First-principles data

amorphous InGaZnO₄ cooled from the melt at 3 K/ps, Zn atom (with a share of the trapped electrons; neighbours O at 1.97, 2.04 and 2.16 Å; nearest metal Ga at 2.49 Å; 1.88 Å from the defect) at an O vacancy (charge 0; the missing O was bonded to 1 In, 1 Ga and 2 Zn; nearest metals Ga at 1.6 Å, Zn at 1.9 Å, Zn at 2.5 Å, In at 2.5 Å and Ga at 3.5 Å) | LAK on r2SCAN geometries (remark: such values missed their lab check; a learned potential made the glass) | ⁶⁷Zn quadrupolar coupling constant C_Q -15.8 MHz | η (EFG) 0.87